DFT results

orthorhombic calcium lanthanum gold silicide (CaLaAuSi3) (Fmmm, no. 69); DFT (r2SCAN); mean Bader charge (Ca) 1.43 e; mean Bader charge (La) 1.47 e; mean Bader charge (Au) -1.50 e; mean Bader charge (Si) -0.47 e
cubic aluminum titanium nitride (AlTi7N8) (Fm-3m, no. 225); DFT (r2SCAN); mean Bader charge (Al) 2.54 e; mean Bader charge (Ti) 1.83 e; mean Bader charge (N) -1.92 e
tetragonal Ra2PoO4 (I4/mmm, no. 139); DFT (r2SCAN); mean Bader charge (Ra) 1.59 e; mean Bader charge (Po) 2.31 e; mean Bader charge (O) -1.37 e
tetragonal Hf-Ti-Mn compound HfTi5Mn4 (P4/mmm, no. 123); DFT (r2SCAN); mean Bader charge (Hf) -0.27 e; mean Bader charge (Ti) 1.00 e; mean Bader charge (Mn) -1.18 e
monoclinic C4H6N6O (Cc, no. 9); r²SCAN+rVV10; mean Bader charge (C) 1.18 e; mean Bader charge (H) 0.40 e; mean Bader charge (O) -1.26 e; mean Bader charge (N) -0.98 e
tetragonal La-Au-Ga-Al compound La2Au4Ga3Al (P-4m2, no. 115); DFT (r2SCAN); mean Bader charge (La) 1.64 e; mean Bader charge (Au) -1.44 e; mean Bader charge (Ga) 0.30 e; mean Bader charge (Al) 1.59 e
monoclinic thallium silver actinium bromide (TlAgAcBr5) (C2/c, no. 15); r²SCAN+rVV10; mean Bader charge (Tl) 0.71 e; mean Bader charge (Ag) 0.50 e; mean Bader charge (Ac) 2.17 e; mean Bader charge (Br) -0.68 e
tetragonal Y-Ru-Pt-Ga compound Y2RuPt3Ga4 (P-4m2, no. 115); DFT (r2SCAN); mean Bader charge (Y) 1.85 e; mean Bader charge (Ru) -0.72 e; mean Bader charge (Pt) -1.53 e; mean Bader charge (Ga) 0.40 e